Compound	Symmetry	Method	Result
MgSi	P21/m	r2SCAN	mean Bader charge (Mg) 1.58 e; mean Bader charge (Si) -1.58 e
Cs2AgIrF6	Fm-3m	r2SCAN	distance to the next valence band 0.00 eV
Ag6CuSe4	I-42m	r2SCAN	mean Bader basin volume (Ag) 18.5 Å³; mean Bader basin volume (Cu) 12.2 Å³; mean Bader basin volume (Se) 23.9 Å³
Ta$_{7}$Fe$_{6}$	R$\bar{3}$m	r2SCAN	net moment 0.00 μB per atom